Within r2SCAN+rVV10, a-Ga$_{13}$Se$_{87}$ (remark: a learned potential made the glass) is found to have a harmonic specific heat at 100 K of 0.229 J g⁻¹ K⁻¹, a harmonic specific heat at 150 K of 0.269 J g⁻¹ K⁻¹, a harmonic specific heat at 200 K of 0.289 J g⁻¹ K⁻¹, a harmonic specific heat at 250 K of 0.300 J g⁻¹ K⁻¹, a harmonic specific heat at 300 K of 0.306 J g⁻¹ K⁻¹ and a harmonic specific heat at 400 K of 0.312 J g⁻¹ K⁻¹.